[PW91] tetragonal CdCu2 (I4/mmm) (remark: doubtful): mean magnitude of the group velocity on the Fermi surface = 11.20 10⁵ m/s
[GW (G₀W₀@PBE)] orthorhombic BTO, -1.5% biaxial strain in the (010) plane: calculated smallest direct gap = 3.830 eV [experiment: unstrained BaTiO3 (tetragonal, P4mm): smallest direct gap 3.13 eV (single crystal, 298 K, from k^2 extrapolation, optical absorption edge)]
[DFT-PBE] CdTiSb2 (P3m1), on the lattice of CdZrSb2: mean magnitude of the group velocity on the Fermi surface = 2.159 10⁵ m/s
[SevenNet-l3i5 (machine-learned potential)] Ba2HfPbO6 (I4/m): elastic stiffness c44 = 6.87 GPa, Voigt-Reuss-Hill Poisson ratio ν_VRH = 0.396, polycrystalline longitudinal elastic wave velocity vl = 4.637 km/s, S-wave velocity of the polycrystalline material = 1.922 km/s, elastic Debye temperature θD = 259.2 K